Computed values

| crystal | space group | theory | total magnetic moment per atom [μB/atom] |
|---|---|---|---|
| CoBr2 | P-3m1, #164 | LDA (VWN) | 1.00 |